First-principles data

At the a calculation of effective masses (r2SCAN on HSE06's structure, without spin-orbit coupling) level, strontium yttrium tantalate [I4/m] shows an average hole effective mass of 3.44 mₑ, an electron density-of-states effective mass of 2.87 mₑ, a smallest principal value of the conduction-band effective mass tensor of 0.55 mₑ, a m*e along the heaviest axis of 1.15 mₑ, an energy separation to the next conduction band at the CBM of 0.00 eV and a hole density-of-states effective mass of 17.67 mₑ.

According to r2SCAN, averaged at 300 K, ZnSiSbAs [Cc] has an average hole effective mass of 0.26 mₑ.

According to r2SCAN, averaged at 300 K, SbBO4 [I-4] has an average hole effective mass of 5.36 mₑ.

At the r2SCAN, averaged at 300 K level, Pb2CaSrS4 [P4/nmm] shows an average hole effective mass of 0.28 mₑ.

According to a calculation of effective masses (r2SCAN on HSE06's structure, without spin-orbit coupling), smithsonite (ZnCO3) [R-3c] has an average hole effective mass of 1.84 mₑ, an electron density-of-states effective mass of 1.15 mₑ, a smallest principal value of the conduction-band effective mass tensor of 0.57 mₑ, a m*e along the heaviest axis of 1.26 mₑ, an energy separation to the next conduction band at the CBM of 0.54 eV and a hole density-of-states effective mass of 5.83 mₑ.

According to r2SCAN, averaged at 300 K, Zn2GeO4 [Pbam] has an average hole effective mass of 2.261 mₑ.

At the r2SCAN+rVV10, averaged at 300 K level, InOCl [Pmmn] shows an average hole effective mass of 1.70 mₑ.

At the r2SCAN, averaged at 300 K level, Mg2CdP2 [P-3m1] shows an average hole effective mass of 0.58 mₑ.

At the r2SCAN+U, averaged at 300 K level, Cr2LiSbO6 [R3] shows an average hole effective mass of 7.35 mₑ.

At the r2SCAN, averaged at 300 K level, alpha-NaFeO2-type SrHfN2 [R-3m] shows an average hole effective mass of 0.53 mₑ.

According to r2SCAN, averaged at 300 K, monoclinic sodium antimony disulfide [C2/c] has an average hole effective mass of 0.31 mₑ.

At the r2SCAN, averaged at 300 K level, KLiZnO2 [P3m1] shows an average hole effective mass of 3.01 mₑ.